ceria (CeO2) (space group Fm-3m, #225) / r2SCAN / lattice constant a 5.435 Å / density 7.120 g/cm³ / mean distance to the nearest neighbour 2.353 Å / mean distance from O to its 4 nearest neighbours 2.353 Å [observed: a = 5.413 Å (fluorite, powder, XRD), density = 7.3 g/cm³ (cubic)]
BiOSc2 (001) (space group P4/nmm, #129), film 8.3 angstroms in thickness / mBEEF / work function 3.33 eV
Ti3MoPt (space group Cmcm), (001) surface, 8.8 Å film / r2SCAN / surface energy 2.26 J/m²
AmClO (101) (space group P4/nmm, #129), film 13.6 angstroms in thickness / r2SCAN (remark: doubtful) / calculated band gap 0.00 eV
CoPd2 (001) (space group Immm, #71), film 4.0 angstroms in thickness / PBEsol / mean distance to the nearest neighbour 2.569 Å / distance between the film's outermost nuclei 2.546 Å / shortest distance between two atoms 2.546 Å
Sr3Ag3Zn8 (space group C2/m), Ga substituting for Zn (5-fold site), 1 in 16 / r2SCAN / substitution energy -0.39 eV
AmP (space group Fm-3m), (110) surface, 6.0 Å film / PBEsol+SOC / surface energy 1.51 J/m²
Ag2CdSe2SiTe2 (110) (space group Fmm2, #42), film 15.1 angstroms in thickness / HISS (remark: doubtful: it includes the strain energy of another functional's geometry) / surface energy 0.35 J/m²
OZr2, slab model of the (010) surface, about 8 Å thick, with hafnium in place of the outermost zirconium / MS1 / calculated band gap 0.00 eV
Ag2Cl4CuLi (space group I-42m, #121) / GFN1-xTB (tight binding) / mean electron mass 0.94 electron masses
In3Ga3S2Te4 (space group Cm), P substituting for S (site 1 of 2), 1 in 6 / r2SCAN+D4 (remark: doubtful: it includes the strain energy of another functional's geometry) / substitution energy 1.91 eV
BeO (space group P42/mnm), Pt substituting for Be, 12.5% Pt / HSE06 (remark: doubtful) / calculated widest gap near the Fermi level 2.024 eV [observed: undoped BeO (P63mc): band gap = 10.5 eV (300 K, average over anisotropy)]